First-principles data

[MACE-MPA-0 (machine-learned potential)] rhombohedral CGe6Si6Sn (space group R3m, rhombohedral) (remark: without LO-TO splitting): highest optical phonon frequency at Γ = 536 1/cm
[PET-OMat-S (machine-learned potential)] double perovskite strontium aluminum niobate, +2.25% isotropic strain within the (111) plane: E_strained − E_unstrained = 12.99 meV per atom, direction-averaged in-plane stress σip (positive for tension) = 7.352 GPa